Computed values

formula & symmetry & method & result \\
\hline
MgTi2WN4 & P63/mmc & r2SCAN meta-GGA & ratio of the second-largest to the largest principal plasma energy 1; solar absorptance α$_{s}$ (flat surface) 56 %; luminous transmittance in daylight (10 nm film) 57 %; Q$_{LSP}$ (−ε′/ε″) at 633 nm 0.00; power reflection coefficient at 633 nm 34 %; polarization-dependent reflectance difference (633 nm) 20 points \\
CoMn$_{2}$N$_{3}$ & Imm2, no. 44 & r2SCAN meta-GGA & ratio of the second-largest to the largest principal plasma energy 0.86; solar absorptance α$_{s}$ (flat surface) 48 %; luminous transmittance in daylight (10 nm film) 26 %; Q$_{LSP}$ (−ε′/ε″) at 633 nm 0.00; power reflection coefficient at 633 nm 48 %; polarization-dependent reflectance difference (633 nm) 2 points \\
NdScTe6 & C2/m & r2SCAN+rVV10 & ratio of the second-largest to the largest principal plasma energy 0.98; solar absorptance α$_{s}$ (flat surface) 42 %; luminous transmittance in daylight (10 nm film) 45 %; Q$_{LSP}$ (−ε′/ε″) at 1064 nm 2.41; power reflection coefficient at 1064 nm 70 %; polarization-dependent reflectance difference (1064 nm) 64 points \\
Li2Rh3Si5 & Ibam & r2SCAN meta-GGA & ratio of the second-largest to the largest principal plasma energy 0.97; solar absorptance α$_{s}$ (flat surface) 48 %; luminous transmittance in daylight (10 nm film) 30 %; Q$_{LSP}$ (−ε′/ε″) at 250 nm 0.00; power reflection coefficient at 250 nm 42 %; polarization-dependent reflectance difference (250 nm) 5 points \\
Mo$_{2}$C$_{8}$O$_{2}$NCl$_{4}$ & P2/m, no. 10 & r2SCAN meta-GGA & ratio of the second-largest to the largest principal plasma energy 0.43; solar absorptance α$_{s}$ (flat surface) 66 %; luminous transmittance in daylight (10 nm film) 82 %; Q$_{LSP}$ (−ε′/ε″) at 633 nm 0.00; power reflection coefficient at 633 nm 25 %; polarization-dependent reflectance difference (633 nm) 37 points \\
Ta$_{5}$Se$_{2}$ & I4/mmm, no. 139 & r2SCAN meta-GGA & ratio of the second-largest to the largest principal plasma energy 1; solar absorptance α$_{s}$ (flat surface) 47 %; luminous transmittance in daylight (10 nm film) 27 %; Q$_{LSP}$ (−ε′/ε″) at 633 nm 0.00; power reflection coefficient at 633 nm 51 %; polarization-dependent reflectance difference (633 nm) 6 points \\